Computed values

At the r2SCAN meta-GGA level, In4Ga3P3As4 (R3m) (-3% uniaxial strain along [0001]) shows a mean ε_trans of 0.712 %.
According to r2SCAN meta-GGA, InGaN2 (P3m1) (-1% uniaxial strain along [0001]) has a mean ε_trans of 0.266 %.
At the r2SCAN meta-GGA level, chalcopyrite-type zinc silicon diphosphide (under uniaxial strain of -3% in the [110] direction) shows a mean ε_trans of 0.678 %.
According to r2SCAN meta-GGA, Zr2BiSb (R3m) (-1.5% uniaxial strain along [0001]) has a mean ε_trans of 0.655 %.
At the r2SCAN meta-GGA level, 2H-silver aluminum oxide (under uniaxial strain of +2% in the [0001] direction) shows a mean ε_trans of -0.290 %.
According to r2SCAN meta-GGA, MgIn2SnO6 (#146) (under uniaxial strain of -0.5% in the [1-100] direction) has a mean ε_trans of 0.163 %.
At the r2SCAN meta-GGA level, Cu2ZrP2 (#164) (under uniaxial strain of +1.5% in the [0001] direction) shows a mean ε_trans of -0.361 %.
According to r2SCAN meta-GGA, Hf2VMo2 (#166) (under uniaxial strain of +3.6% in the [11-20] direction) has a mean ε_trans of -1.217 %.
According to r2SCAN+D3(BJ), δ-gallium(II) selenide (under uniaxial strain of -2% in the [11-20] direction) has a mean ε_trans of 0.418 %.
According to rVV10, 1T-niobium(IV) selenide (under uniaxial strain of +0.75% in the [1-100] direction) has a mean ε_trans of -0.185 %.
According to r2SCAN meta-GGA, molybdenum monoarsenide (#187) (under uniaxial strain of -1% in the [0001] direction) has a mean ε_trans of 0.353 %.
At the HSE06 hybrid DFT level, delafossite LaCuO2 (#166) (under uniaxial strain of +3% in the [11-20] direction) shows a mean ε_trans of -0.808 %.
According to DFT (PBEsol), copper zinc tin selenide (#121) (under uniaxial strain of -1.6% in the [110] direction) has a mean ε_trans of 0.518 %.
At the r2SCAN meta-GGA level, alpha-quartz silicon dioxide (#154) (under uniaxial strain of +0.5% in the [0001] direction) shows a mean ε_trans of -0.059 %.
At the r2SCAN meta-GGA level, epsilon-Ti2N (P42/mnm) (-1.5% uniaxial strain along [110]) shows a mean ε_trans of 0.297 %.
At the HSE06 hybrid DFT level, ilmenite-type zinc tin trioxide (under uniaxial strain of +1.2% in the [0001] direction) shows a mean ε_trans of -0.234 %.
According to HSE06+D3, AlAsSiSe (P3m1) (-1% uniaxial strain along [11-20]) has a mean ε_trans of 0.246 %.
According to r2SCAN meta-GGA, Zn2STe (P-4m2) (+1.6% uniaxial strain along [001]) has a mean ε_trans of -0.546 %.
According to HSE06 hybrid DFT, Ge3Si11 (R3m) (+1.6% uniaxial strain along [1-100]) has a mean ε_trans of -0.308 %.
At the r2SCAN meta-GGA level, In4AsPSb2 (I-4) (-1% uniaxial strain along [001]) shows a mean ε_trans of 0.352 %.
According to r2SCAN+D3(BJ), Ga2SeS (R3m) (-0.5% uniaxial strain along [1-100]) has a mean ε_trans of 0.120 %.
According to r2SCAN meta-GGA, CaNi4O8 (#166) (under uniaxial strain of -1% in the [0001] direction) has a mean ε_trans of 0.123 %.
According to r2SCAN meta-GGA, Al3P2Sb (P3m1) (-2.4% uniaxial strain along [11-20]) has a mean ε_trans of 0.561 %.
According to r2SCAN meta-GGA, chalcopyrite-type zinc tin antimonide (under uniaxial strain of -2% in the [110] direction) has a mean ε_trans of 0.491 %.